First-principles data

compound & method & remark & result \\
\hline
Ti(NH$_{2}$)I$_{3}$ on N/Ti-terminated TiN(100) & rev-vdW-DF2 & - & nitrogen–hydrogen bond length in the adsorbate 1.02 angstrom \\
MoO$_{2}$(NH)Br/β-Mo$_{2}$N(001) (mixed Mo/N termination) & rev-vdW-DF2 & the program warned about an electronic state & nitrogen–hydrogen bond length in the adsorbate 1.02 angstrom; length of the longest Mo-O bond within the adsorbed species 1.94 angstrom \\